DFT results

Q: What does r2SCAN give for La2Mg4CoCu (100) (Amm2, No. 38) (a half-occupied layer of LaCo termination above Mg)?
A: The isotropic surface stress f (tensile positive) is 0.9 N/m.

Q: What does r2SCAN give for TmPt2Si2 (101) (I4/mmm, No. 139) (a half-occupied layer of Tm termination above Pt)?
A: The isotropic surface stress f (tensile positive) is 1.3 N/m.